First-principles data

## the reaction Ru(Me-amd)2(CO)2* → Ru(Me-amd)2(CO)* + CO* on Ru(0001) precovered with 10.1 H per nm², 1.59 nm² cell, Me-amd: N,N'-dimethylacetamidinate
rev-vdW-DF2 results
remark: this method missed its lab check on clean surfaces' barriers; the search may have missed a lower arrangement of the layer
activation barrier from the adsorbed reactant: 0.29 eV